Calculated properties

When TiAu4Zn (C2/m) is calculated with r²SCAN, the NN Au–Zn separation is 2.70 Å and the NN Ti–Au separation is 2.78 Å. We ran r²SCAN on tetragonal Zr6ZnAl (P4/mmm, tetragonal) and found that its NN Zr–Al separation is 3.08 Å, its NN Zr–Zn separation is 3.08 Å and its nearest-neighbour Zr–Zr distance is 3.08 Å.